Simulation summary

Compound	Symmetry	Theory	Result
rubidium potassium sodium fluoride Rb<sub>2</sub>K<sub>3</sub>NaF<sub>6</sub>	C2/m, No. 12	r2SCAN	electron effective mass for density of states calculations 0.53 m0; effective density of states at the conduction band edge at 300 K 9.7e+18 cm⁻³; energy of the next conduction band above the lowest one 2.45 eV; hole effective mass m<sub>h</sub>* 14 m0; hole DOS mass m<sub>dh</sub> 31 m0; effective DOS N<sub>v</sub> (T = 300 K) 4.3e+21 cm⁻³
Al<sub>3</sub>Pu(BO<sub>3</sub>)<sub>4</sub>	C2, No. 5	r2SCAN	electron effective mass for density of states calculations 13 m0; effective density of states at the conduction band edge at 300 K 1.2e+21 cm⁻³; energy offset of the next same-spin conduction band 0.01 eV; energy offset to the CBM of the other spin channel 1.64 eV; hole effective mass m<sub>h</sub>* 46 m0; hole DOS mass m<sub>dh</sub> 12 m0
potassium gallium chloride K<sub>4</sub>GaCl<sub>5</sub>	I4/m, No. 87	r2SCAN+rVV10	electron effective mass for density of states calculations 6.2 m0; effective density of states at the conduction band edge at 300 K 3.9e+20 cm⁻³; energy of the next conduction band above the lowest one 0.53 eV; hole effective mass m<sub>h</sub>* 1.2 m0; hole DOS mass m<sub>dh</sub> 4.9 m0; effective DOS N<sub>v</sub> (T = 300 K) 2.8e+20 cm⁻³
Ca2GeS4	Fddd	r2SCAN+rVV10	electron effective mass for density of states calculations 0.83 m0; effective density of states at the conduction band edge at 300 K 1.9e+19 cm⁻³; energy of the next conduction band above the lowest one 0.26 eV; hole effective mass m<sub>h</sub>* 1.1 m0; hole DOS mass m<sub>dh</sub> 1.8 m0; effective DOS N<sub>v</sub> (T = 300 K) 6.1e+19 cm⁻³
FeP4O12	Pnma	r2SCAN+U	electron effective mass for density of states calculations 19 m0; effective density of states at the conduction band edge at 300 K 2e+21 cm⁻³; energy offset of the next same-spin conduction band 0.00 eV; hole effective mass m<sub>h</sub>* 12 m0; hole DOS mass m<sub>dh</sub> 7.9 m0; effective DOS N<sub>v</sub> (T = 300 K) 5.6e+20 cm⁻³
Na2HPO4	P21/c	r2SCAN	electron effective mass for density of states calculations 0.51 m0; effective density of states at the conduction band edge at 300 K 9e+18 cm⁻³; energy of the next conduction band above the lowest one 1.32 eV; hole effective mass m<sub>h</sub>* 16 m0; hole DOS mass m<sub>dh</sub> 13 m0; effective DOS N<sub>v</sub> (T = 300 K) 1.2e+21 cm⁻³
lithium tungsten fluoride LiWF<sub>5</sub>	C2/c, No. 15	r2SCAN+U	electron effective mass for density of states calculations 19 m0; effective density of states at the conduction band edge at 300 K 2e+21 cm⁻³; energy offset of the next same-spin conduction band 0.93 eV; hole DOS mass m<sub>dh</sub> 30 m0; effective DOS N<sub>v</sub> (T = 300 K) 4.1e+21 cm⁻³; separation of the two highest valence bands in the VBM spin channel 0.05 eV
Ni6OF11	Cm	r2SCAN+U	electron effective mass for density of states calculations 21 m0; effective density of states at the conduction band edge at 300 K 2.4e+21 cm⁻³; energy offset of the next same-spin conduction band 2.70 eV; hole effective mass m<sub>h</sub>* 5.5 m0; hole DOS mass m<sub>dh</sub> 5.6 m0; effective DOS N<sub>v</sub> (T = 300 K) 3.4e+20 cm⁻³
Ruddlesden-Popper Ba2SnO4	I4/mmm	r2SCAN	electron effective mass for density of states calculations 0.40 m0; effective density of states at the conduction band edge at 300 K 6.4e+18 cm⁻³; energy of the next conduction band above the lowest one 1.11 eV; hole effective mass m<sub>h</sub>* 2.2 m0; hole DOS mass m<sub>dh</sub> 5.8 m0; effective DOS N<sub>v</sub> (T = 300 K) 3.5e+20 cm⁻³
Ho3Cu3Sb4	I-43d	r2SCAN	electron effective mass for density of states calculations 0.41 m0; effective density of states at the conduction band edge at 300 K 6.6e+18 cm⁻³; energy of the next conduction band above the lowest one 0.00 eV; hole effective mass m<sub>h</sub>* 0.89 m0; hole DOS mass m<sub>dh</sub> 4.0 m0; effective DOS N<sub>v</sub> (T = 300 K) 2e+20 cm⁻³
C<sub>5</sub>H<sub>8</sub>N<sub>4</sub>O<sub>4</sub>	Cc, No. 9	r2SCAN+rVV10	electron effective mass for density of states calculations 6.7 m0; effective density of states at the conduction band edge at 300 K 4.3e+20 cm⁻³; energy of the next conduction band above the lowest one 0.10 eV; hole effective mass m<sub>h</sub>* 3.8 m0; hole DOS mass m<sub>dh</sub> 5.7 m0; effective DOS N<sub>v</sub> (T = 300 K) 3.4e+20 cm⁻³
K2AgFeF6	Fm-3m	r2SCAN+U	electron effective mass for density of states calculations 49 m0; effective density of states at the conduction band edge at 300 K 8.6e+21 cm⁻³; energy offset of the next same-spin conduction band 0.00 eV; hole effective mass m<sub>h</sub>* 1.7 m0; hole DOS mass m<sub>dh</sub> 3.0 m0; effective DOS N<sub>v</sub> (T = 300 K) 1.3e+20 cm⁻³
Rb<sub>4</sub>LuSbCl<sub>12</sub>	P4/mmm, No. 123	r2SCAN+rVV10	electron effective mass for density of states calculations 1.4 m0; effective density of states at the conduction band edge at 300 K 4.2e+19 cm⁻³; energy of the next conduction band above the lowest one 3.85 eV; hole effective mass m<sub>h</sub>* 1.8 m0; hole DOS mass m<sub>dh</sub> 4.4 m0; effective DOS N<sub>v</sub> (T = 300 K) 2.3e+20 cm⁻³
Cd2ZrSnO6	R3	r2SCAN	electron effective mass for density of states calculations 0.32 m0; effective density of states at the conduction band edge at 300 K 4.6e+18 cm⁻³; energy of the next conduction band above the lowest one 2.39 eV; hole effective mass m<sub>h</sub>* 2.7 m0; hole DOS mass m<sub>dh</sub> 4.7 m0; effective DOS N<sub>v</sub> (T = 300 K) 2.5e+20 cm⁻³
Pr2O2(CN2)	P-3m1	r2SCAN	electron effective mass for density of states calculations 2.1 m0; effective density of states at the conduction band edge at 300 K 7.5e+19 cm⁻³; energy of the next conduction band above the lowest one 1.04 eV; hole effective mass m<sub>h</sub>* 3.0 m0; hole DOS mass m<sub>dh</sub> 7.2 m0; effective DOS N<sub>v</sub> (T = 300 K) 4.9e+20 cm⁻³
Ac2MgSnO6	P21/c	r2SCAN	electron effective mass for density of states calculations 0.40 m0; effective density of states at the conduction band edge at 300 K 6.4e+18 cm⁻³; energy of the next conduction band above the lowest one 0.73 eV; hole effective mass m<sub>h</sub>* 2.0 m0; hole DOS mass m<sub>dh</sub> 1.9 m0; effective DOS N<sub>v</sub> (T = 300 K) 6.4e+19 cm⁻³
CaFe2Sb2(PO4)6	R-3	r2SCAN+U	electron effective mass for density of states calculations 18 m0; effective density of states at the conduction band edge at 300 K 1.9e+21 cm⁻³; energy offset of the next same-spin conduction band 0.00 eV; hole effective mass m<sub>h</sub>* 37 m0; hole DOS mass m<sub>dh</sub> 23 m0; effective DOS N<sub>v</sub> (T = 300 K) 2.7e+21 cm⁻³
Dy<sub>3</sub>WO<sub>6</sub>(BO<sub>3</sub>)	P6<sub>3</sub>, No. 173	r2SCAN	electron effective mass for density of states calculations 2.7 m0; effective density of states at the conduction band edge at 300 K 1.1e+20 cm⁻³; energy of the next conduction band above the lowest one 0.22 eV; hole effective mass m<sub>h</sub>* 3.3 m0; hole DOS mass m<sub>dh</sub> 6.1 m0; effective DOS N<sub>v</sub> (T = 300 K) 3.8e+20 cm⁻³
CsNpO4	P4/mmm	r2SCAN	electron effective mass for density of states calculations 16 m0; effective density of states at the conduction band edge at 300 K 1.6e+21 cm⁻³; energy of the next conduction band above the lowest one 0.00 eV; hole effective mass m<sub>h</sub>* 2.2 m0; hole DOS mass m<sub>dh</sub> 2.3 m0; effective DOS N<sub>v</sub> (T = 300 K) 9e+19 cm⁻³
C<sub>10</sub>H<sub>13</sub>NO<sub>6</sub>	P1, No. 1	r2SCAN+rVV10	electron effective mass for density of states calculations 8.4 m0; effective density of states at the conduction band edge at 300 K 6.2e+20 cm⁻³; energy of the next conduction band above the lowest one 0.02 eV; hole effective mass m<sub>h</sub>* 7.8 m0; hole DOS mass m<sub>dh</sub> 6.8 m0; effective DOS N<sub>v</sub> (T = 300 K) 4.4e+20 cm⁻³
silver chromium diselenide (AgCrSe<sub>2</sub>)	R-3m, No. 166	r2SCAN	electron effective mass for density of states calculations 3.1 m0; effective density of states at the conduction band edge at 300 K 1.3e+20 cm⁻³; energy offset of the next same-spin conduction band 0.79 eV; hole effective mass m<sub>h</sub>* 0.50 m0; hole DOS mass m<sub>dh</sub> 1.0 m0; effective DOS N<sub>v</sub> (T = 300 K) 2.7e+19 cm⁻³
Cs4GeO4	P-1	r2SCAN	electron effective mass for density of states calculations 0.60 m0; effective density of states at the conduction band edge at 300 K 1.2e+19 cm⁻³; energy of the next conduction band above the lowest one 1.14 eV; hole effective mass m<sub>h</sub>* 9.4 m0; hole DOS mass m<sub>dh</sub> 8.3 m0; effective DOS N<sub>v</sub> (T = 300 K) 6e+20 cm⁻³
C<sub>4</sub>H<sub>5</sub>O<sub>4</sub>NS	P-1, No. 2	r2SCAN+rVV10	electron effective mass for density of states calculations 7.0 m0; effective density of states at the conduction band edge at 300 K 4.7e+20 cm⁻³; energy of the next conduction band above the lowest one 0.12 eV; hole effective mass m<sub>h</sub>* 6.2 m0; hole DOS mass m<sub>dh</sub> 7.7 m0; effective DOS N<sub>v</sub> (T = 300 K) 5.4e+20 cm⁻³
Cl7 Cs4 U1	C2/m, No. 12	r2SCAN+U	electron effective mass for density of states calculations 2.7 m0; effective density of states at the conduction band edge at 300 K 1.1e+20 cm⁻³; energy offset of the next same-spin conduction band 0.02 eV; energy offset to the CBM of the other spin channel 0.56 eV; hole effective mass m<sub>h</sub>* 27 m0; hole DOS mass m<sub>dh</sub> 18 m0
barium protactinium vanadium oxide Ba<sub>3</sub>PaV<sub>2</sub>O<sub>9</sub>	Cm, No. 8	r2SCAN+U	electron effective mass for density of states calculations 7.9 m0; effective density of states at the conduction band edge at 300 K 5.6e+20 cm⁻³; energy offset of the next same-spin conduction band 0.02 eV; energy offset to the CBM of the other spin channel 0.74 eV; hole effective mass m<sub>h</sub>* 2.7 m0; hole DOS mass m<sub>dh</sub> 3.4 m0
TlICl<sub>4</sub>	Fddd, No. 70	r2SCAN+rVV10	electron effective mass for density of states calculations 2.2 m0; effective density of states at the conduction band edge at 300 K 8.3e+19 cm⁻³; energy of the next conduction band above the lowest one 0.00 eV; hole effective mass m<sub>h</sub>* 2.6 m0; hole DOS mass m<sub>dh</sub> 4.2 m0; effective DOS N<sub>v</sub> (T = 300 K) 2.1e+20 cm⁻³
C15H15N3O5Zn	P-1	r2SCAN+rVV10	electron effective mass for density of states calculations 12 m0; effective density of states at the conduction band edge at 300 K 1e+21 cm⁻³; energy of the next conduction band above the lowest one 0.00 eV; hole effective mass m<sub>h</sub>* 5.1 m0; hole DOS mass m<sub>dh</sub> 7.0 m0; effective DOS N<sub>v</sub> (T = 300 K) 4.7e+20 cm⁻³
Ba<sub>3</sub>In<sub>2</sub>O<sub>5</sub>F<sub>2</sub>	I4/mmm, No. 139	r2SCAN	electron effective mass for density of states calculations 0.41 m0; effective density of states at the conduction band edge at 300 K 6.6e+18 cm⁻³; energy of the next conduction band above the lowest one 1.16 eV; hole effective mass m<sub>h</sub>* 0.83 m0; hole DOS mass m<sub>dh</sub> 2.5 m0; effective DOS N<sub>v</sub> (T = 300 K) 1e+20 cm⁻³
barium zinc bismuth arsenide Ba<sub>2</sub>ZnBiAs	P2<sub>1</sub>/m, No. 11	r2SCAN+rVV10	electron effective mass for density of states calculations 0.76 m0; effective density of states at the conduction band edge at 300 K 1.6e+19 cm⁻³; energy of the next conduction band above the lowest one 0.00 eV; hole effective mass m<sub>h</sub>* 0.18 m0; hole DOS mass m<sub>dh</sub> 0.33 m0; effective DOS N<sub>v</sub> (T = 300 K) 4.8e+18 cm⁻³
potassium thorium chloride K<sub>2</sub>ThCl<sub>8</sub>	C2/m, No. 12	r2SCAN+rVV10	electron effective mass for density of states calculations 16 m0; effective density of states at the conduction band edge at 300 K 1.6e+21 cm⁻³; energy of the next conduction band above the lowest one 1.61 eV; hole effective mass m<sub>h</sub>* 5.2 m0; hole DOS mass m<sub>dh</sub> 4.9 m0; effective DOS N<sub>v</sub> (T = 300 K) 2.7e+20 cm⁻³
demicheleite-(Br) (bismuth sulfobromide)	Pnma, No. 62	r2SCAN+rVV10	electron effective mass for density of states calculations 1.4 m0; effective density of states at the conduction band edge at 300 K 4.2e+19 cm⁻³; energy of the next conduction band above the lowest one 0.00 eV; hole effective mass m<sub>h</sub>* 1.5 m0; hole DOS mass m<sub>dh</sub> 2.5 m0; effective DOS N<sub>v</sub> (T = 300 K) 9.6e+19 cm⁻³
Rb<sub>3</sub>HIBr	C2/m, No. 12	r2SCAN+rVV10	electron effective mass for density of states calculations 1.3 m0; effective density of states at the conduction band edge at 300 K 3.8e+19 cm⁻³; energy of the next conduction band above the lowest one 0.48 eV; hole effective mass m<sub>h</sub>* 2.0 m0; hole DOS mass m<sub>dh</sub> 3.8 m0; effective DOS N<sub>v</sub> (T = 300 K) 1.9e+20 cm⁻³